Computed values

Within r²SCAN+rVV10, the band of the Si-Cl stretch of Cl bonded to Si (mixed with the skeletal bend at Si bonded to two C, Cl and O; one mode per cell) at the reacting site after the step O-H* + SiMe3Cl → O-SiMe2Cl* + CH4 on amorphous SiO2 with 4.1 OH/nm² (1.5 nm² cell) (remark: one small patch, and a learned potential made the glass; the product may have lower forms) is found to have an average length of the stretching bonds of 2.097 Å and a Cartesian force constant of the bonded pair projected onto the bond axis of 10.9 eV/Å². The band of the antisymmetric B-H stretch of BH2 bonded to Ge and Si (one mode per cell) at the reacting site after the step BH3(g) + H* → BH2* + H2(g) (at a surface Ge atom next to Si) on Si(001)(2×1)-H (2.4 nm² cell) was studied in r²SCAN+rVV10 (remark: the product may have lower forms), where its average length of the stretching bonds equals 1.190 Å and its Cartesian force constant of the bonded pair projected onto the bond axis equals 22.3 eV/Å². Within PBEsol, the band of the antisymmetric N-H stretch of NH2 bonded to two Hf (4 modes per cell) on aminated monoclinic HfO2(001), with 3.8 bridging NH2 and 3.8 bridging OH per nm² (1.1 nm² cell) is found to have an average length of the stretching bonds of 1.024 Å. The band of the antisymmetric Si-C stretch of CH3 bonded to Si (mixed with the rock of CH3 bonded to Si; one mode per cell) at the reacting site after the step SiMe3(NMe2) → SiMe3* + NMe2* on adsorbate-free α-Al2O3(0001) (1.4 nm² cell) was studied in PBEsol (remark: the product may have lower forms), where its average length of the stretching bonds equals 1.865 Å.